Simulation summary

| Formula | Symmetry | Case | Functional | Remark | Result |
|---|---|---|---|---|---|
| La5InAl4 | P4/mmm | Zn substituting for Al (site 2 of 2), 1 in 16 | HSE | - | density of states within about 0.4 eV of the Fermi level 0.358 states/eV per atom |
| Al4 Pd1 Si1 | R-3m | - | GGA-PBEsol | doubtful | density of states within about 0.4 eV of the Fermi level 0.341 states/eV per atom |
| In1 Mg5 Rh4 | P4/mmm | neutral interstitial Mg (Mg_i), 40-atom supercell | GGA-PBEsol | - | density of states within about 0.4 eV of the Fermi level 0.522 states/eV per atom |
| Al1 Fr1 Ge1 | P4/nmm | As on the Ge site (AsGe), 1-in-8 replacement | r²SCAN | - | density of states within about 0.4 eV of the Fermi level 0.127 states/eV per atom |
| Ag2 Cu4 La2 Sr1 | Amm2 | - | GGA-PBEsol | - | density of states within about 0.4 eV of the Fermi level 0.610 states/eV per atom; energy of mixing from SrLa2Cu6 and SrLa2Ag6 in the P6/mmm structure 15.03 meV/atom |
| Hf2 S5 Sn1 Te1 | P3m1 | neutral Hf vacancy defect (VHf) (3-fold site), 36-atom supercell | rVV10 | - | density of states within about 0.4 eV of the Fermi level 0.147 states/eV per atom |
| MgPd14In | P4/mmm | neutral Pd vacancy (site 1 of 5), 32-atom cell | r²SCAN | - | density of states within about 0.4 eV of the Fermi level 1.059 states/eV per atom |
| Ge2 Hf3 | P4/mbm | Na on the Ge site (NaGe), 1-in-12 replacement | HSEsol | - | density of states within about 0.4 eV of the Fermi level 0.527 states/eV per atom |